When the Ca(Y)-Hf(Y) associate in cubic yttrium(III) oxide is calculated with HSE (remark: shallow levels aren't counted), the most positive stable net charge is 1 e and the lowest stable net charge is -1 e.

We ran r2SCAN+rVV10 on the (20-1) face of monoclinic silver zirconium telluride Ag2ZrTe3 in C2/m, monoclinic (outermost layer Te, subsurface Te and Zr) and found that its γ_surf is 0.28 J m⁻².

When Se(W) in 3R-tungsten(IV) selenide (growth conditions most conducive to defect formation) is calculated with r2SCAN+rVV10 with HSE06 band edges, the defect formation energy E^f for a mid-gap Fermi level is 2.89 eV.

We ran r2SCAN+rVV10 on the (100) face of cotunnite-type europous chloride (outermost layer Cl, subsurface Cl and 2 Eu) and found that its γ_surf is 0.52 J m⁻².